Calculated properties

PBEsol gives ordered Co2VSi1.5Ge0.5 (Amm2, #38) (remark: doubtful) a formation energy per atom of -0.31 eV per atom. TM predicts that Mg3CdZn2Te3S3 (Pm) (remark: doubtful: it includes the strain energy of another functional's geometry) has an excess enthalpy over a mechanical mixture of R3m Mg3CdZn2S6 and R3m Mg3CdZn2Te6 of 38.67 meV atom⁻¹. r2SCAN gives a (10-10) film of In2La3Ge (thickness ≈ 9 Å, indices referred to the ordered cell, Al substituted for the outermost In) a calculated E_gap of 0.00 eV. rVV10 predicts that HfLi2Cl6 (R-3, #148) has a bulk modulus B_0 of 20 GPa. HSE06 predicts that the (010) facet of LaRb2CsF6 (C2/m, #12) (14.0 Å thin film) has a calculated direct band gap of 6.912 eV. PBEsol gives RuIrCu3Al5 (Cm) an electronic DOS in a window of about ±0.4 eV centered on the Fermi energy of 0.329 states/eV per atom and an excess enthalpy over a mechanical mixture of C2/m Ir2Cu3Al5 and C2/m Ru2Cu3Al5 of 2.643 meV atom⁻¹. PBEsol gives a (001) film of La5Mg6Sr (film thickness ~8 Å, {110}-oriented with respect to the parent cubic axes, Nd in place of the outermost La) a work function Φ of 3.16 eV. r2SCAN+D3(BJ) gives GaGeSe (C2/m, #12) a V/N of 24.1 Å³ per atom. PBEsol predicts that Rh2B (Pnnm, #58) has a bulk modulus B_0 of 263 GPa. MS1 predicts that Ag4TeSeS6 (P1) (remark: doubtful: it includes the strain energy of another functional's geometry) has an excess enthalpy over a mechanical mixture of Cc Ag2TeS3 and Cc Ag2SeS3 of 2.073 meV atom⁻¹. r2SCAN gives a neutral Li vacancy in LiBaP (P63/mmc) (24-atom cell) an average outward movement of the atoms coordinating the defect site of 0.134 Å and a greatest distance moved by any host atom of 0.134 Å. PBEsol predicts that a gadolinium-for-lanthanum substitution in RhLaBN (P4/nmm, #129) (site fraction 1/8) has an electronic DOS in a window of about ±0.4 eV centered on the Fermi energy of 0.227 states/eV per atom, a spin polarization near the Fermi level of -4.78 %, a net spin magnetization integrated over the cell of 6.964 μB and a largest atomic spin magnetic moment of 6.800 μB.